Calculated properties

DFT-r2SCAN run on Pd5In (R32), on the lattice of Ag5In finished: density of states within about 0.2 eV of the Fermi level = 0.908 states/eV per atom, Drude plasma energy (mean over directions) = 4.189 eV, Drude plasma energy (in the basal plane) = 4.566 eV, Drude plasma energy (along c) = 3.309 eV, resistivity times mean free path, ρλ (mean over directions) = 13.08 10⁻¹⁶ Ω m², resistivity times mean free path, ρλ (in the basal plane) = 10.91 10⁻¹⁶ Ω m²
DFT-PBEsol run on AgCu₃Ir (Cm), +3.6% biaxial strain in the (001) plane finished: density of states within about 0.2 eV of the Fermi level = 0.597 states/eV per atom, energy relative to the unstrained cell = 35.79 meV/atom, mean in-plane stress, positive in tension = 10.95 GPa
OFR2 run on Hf₂S₃Te (P3m1) finished: density of states within about 0.2 eV of the Fermi level = 0.217 states/eV per atom
DFT-r2SCAN run on TaZnGa2 (P4/mmm) finished: density of states within about 0.2 eV of the Fermi level = 0.452 states/eV per atom, mean Fermi velocity = 6.679 10⁵ m/s, Drude plasma energy (mean over directions) = 6.894 eV, Drude plasma energy (in the basal plane) = 6.847 eV, Drude plasma energy (along c) = 6.987 eV, resistivity times mean free path, ρλ (mean over directions) = 8.958 10⁻¹⁶ Ω m²
DFT-r2SCAN run on FeNi5 (Cmmm), on the lattice of PdNi5 finished: density of states within about 0.2 eV of the Fermi level = 0.707 states/eV per atom, spin polarisation near the Fermi level = -56.27 %, largest spin moment on one atom = 3.234 μB
DFT (LDA) run on AuP₂Si (P4̄m2) finished: density of states within about 0.2 eV of the Fermi level = 0.381 states/eV per atom, mean Fermi velocity = 4.452 10⁵ m/s, shear modulus (Hill average) = 36.54 GPa, Young's modulus (Hill average) = 98.47 GPa, elastic constant C11 = 140.8 GPa, elastic constant C12 = 71.96 GPa
MS0 run on dimanganese boride (I4/mcm) finished: density of states within about 0.2 eV of the Fermi level = 0.780 states/eV per atom
HSE12 run on Sc3S2 (R-3m) finished: density of states within about 0.2 eV of the Fermi level = 0.472 states/eV per atom, shear modulus (Hill average) = 59.47 GPa, Young's modulus (Hill average) = 147.0 GPa, elastic constant C11 = 176.2 GPa, elastic constant C12 = 35.10 GPa, elastic constant C13 = 63.10 GPa
DFT (LDA) run on NbMoSe3Te (P3m1), -3% biaxial strain in the (0001) plane, other dimensions held finished: density of states within about 0.2 eV of the Fermi level = 0.532 states/eV per atom
DFT-HSE06 run on CGeSi₂ (P3m1), +0.8% biaxial strain in the (0001) plane finished: density of states within about 0.2 eV of the Fermi level = 0.130 states/eV per atom
DFT (LDA) run on AgPd₅Se (P4/mmm) (remark: doubtful) finished: density of states within about 0.2 eV of the Fermi level = 0.488 states/eV per atom
DFT-PBEsol run on Ti2S (P63/mmc) finished: density of states within about 0.2 eV of the Fermi level = 0.702 states/eV per atom
r2SCAN+SOC run on Ag₂Ca₃ (P3̄m1) finished: density of states within about 0.2 eV of the Fermi level = 0.829 states/eV per atom
DFT-HSE06 run on CGeSn₂ (P6₃mc) finished: density of states within about 0.2 eV of the Fermi level = 0.126 states/eV per atom, shear modulus (Hill average) = 44.49 GPa, Young's modulus (Hill average) = 112.3 GPa, elastic constant C11 = 132.4 GPa, elastic constant C12 = 53.04 GPa, elastic constant C13 = 39.16 GPa
OFR2 run on RhTa (P4/mmm) finished: density of states within about 0.2 eV of the Fermi level = 0.738 states/eV per atom, mean Fermi velocity = 6.311 10⁵ m/s
AM05 run on Au₂In₂SbSn (R3m) finished: density of states within about 0.2 eV of the Fermi level = 0.343 states/eV per atom
DFT-r2SCAN run on Ni₂YZn (P6₃/mmc) finished: density of states within about 0.2 eV of the Fermi level = 0.532 states/eV per atom
r2SCAN+rVV10 run on Sn3S5Te (P3m1), on the lattice of Zr3S5Te finished: density of states within about 0.2 eV of the Fermi level = 0.149 states/eV per atom
rev-vdW-DF2 run on 3R-TaS2 (R3m), -2% biaxial strain in the (0001) plane finished: density of states within about 0.2 eV of the Fermi level = 0.736 states/eV per atom, mean Fermi velocity = 2.748 10⁵ m/s, energy relative to the unstrained cell = 13.85 meV/atom, mean in-plane stress, positive in tension = -6.007 GPa
r2SCAN+SOC run on CNTi₂ (I4₁/amd) finished: density of states within about 0.2 eV of the Fermi level = 0.304 states/eV per atom
DFT-r2SCAN run on NbTa₃W₄ (Cmmm) finished: density of states within about 0.2 eV of the Fermi level = 0.766 states/eV per atom
mBEEF run on Rh₆SbSn (Fm3̄m) finished: density of states within about 0.2 eV of the Fermi level = 0.678 states/eV per atom
DFT-r2SCAN run on ScPdNi4 (F-43m), -3% uniaxial strain along [110] finished: density of states within about 0.2 eV of the Fermi level = 1.052 states/eV per atom, energy relative to the unstrained cell = 8.732 meV/atom, uniaxial stress, positive in tension = -7.595 GPa
OFR2 run on Nb₇V (I4/mmm) finished: density of states within about 0.2 eV of the Fermi level = 1.556 states/eV per atom